Computed values

α-gallia [R-3c], (0001) surface, 4.5 Å film
functional: GGA-PBEsol
IP: 6.21 eV

Zn2Ge3O8, (100) film, about 10 Å thick (on the ordered crystal's own axes), with Cd for the outermost Zn
functional: LDA
IP: 5.22 eV

beta-potassium tetrahydroborate, (001) surface, 16.3 Å film
functional: HSE
IP: 7.56 eV

chalcopyrite In0.5Ga0.5Sb, (110) surface, 6.7 Å film
functional: HSE03
IP: 4.88 eV

BiNiLa [F-43m], (110) surface, 9.4 Å film
functional: BLYP
IP: 3.06 eV

Cd2RaSb2 [P-3m1], (11-20) surface, 12.0 Å film
functional: r²SCAN+SOC
IP: 3.73 eV

PtBa6As2 [C2/m], (010) surface, 4.6 Å film
functional: GGA-PBEsol
IP: 2.31 eV

Ca2MgS3 [Immm], (001) surface, 11.6 Å film
functional: WC
IP: 3.97 eV